Calculated properties

formula	case	method	remark	E(separated products) − E(separated reactants) [eV]
a Ga dangling bond (backed by three N) near the interface of Si3N4 on the polar faces of Al0.25Ga0.75N	0.6 Å into the Al0.25Ga0.75N from interface 1, the metal face, (0001), of Al0.25Ga0.75N against Si3N4, total charge 0, reaction: Ga• + H2 → Ga-H + H	RPBE	one path at one site in one model; an end point may not be fully relaxed; not checked against measurements	1.33
•Ge≡Ge3 defect near the GeO2/Ge(001) interface in model 2	0.2 Å into the Ge from interface 2, total charge 0, reaction: Ge• + H2 → Ge-H + H	HISS	one path at one site in one model; not checked against measurements	1.36
dangling bond of N3≡Ga• type near the Si3N4 interface with both polar faces of GaN	0.6 Å into the GaN from interface 1, the Ga face, (0001), of GaN against Si3N4, total charge 0, reaction: Ga• + H2 → Ga-H + H	RPBE	one path at one site in one model; an end point may not be fully relaxed; not checked against measurements	1.33
Si₂Ge-back-bonded Ge dangling bond near the interface of SiO2 with strain-free Si0.25Ge0.75(001)	1.4 Å into the Si0.25Ge0.75 from interface 1, total charge 0, reaction: Ge• + H2 → Ge-H + H	HISS	one path at one site in one model; the same calculation in HSE06 missed its lab check	1.37
silicon dangling bond backed by one germanium, one oxygen and one silicon atom near the interface of HfO2/SiO2 on Si0.75Ge0.25(001) strained to the silicon lattice	0.6 Å into the Si0.75Ge0.25 from interface 1, the upper (001) face of Si0.75Ge0.25 against SiO2, total charge 0, reaction: Si• + HF → Si-F + H	HSE06	one path at one site in one model; an end point may not be fully relaxed; not checked against measurements	-0.01
SiO2 on (001)-oriented Si	Si dangling bond (backed by three Si, a centre of the Pb family) near the interface, 0.9 Å into the Si from interface 1, total charge 0, reaction: Si• + H2 → Si-H + H	HSE06	one path at one site in one model; this method missed its lab check	1.04